DFT results

| Formula | Space group | Case | Theory | Remark | Log10 of the vacancies per host atom needed to trap half of the N (100 °C) | Log10 of the vacancies per host atom needed to trap half of the N (400 °C) | Log10 of the vacancies per host atom needed to trap half of the N (800 °C) |
|---|---|---|---|---|---|---|---|
| hexagonal molybdenum phosphide | #187 | N at a vacancy trap on the P sublattice | r2SCAN | not checked against measurements | -49.0 | -27.6 | -17.7 |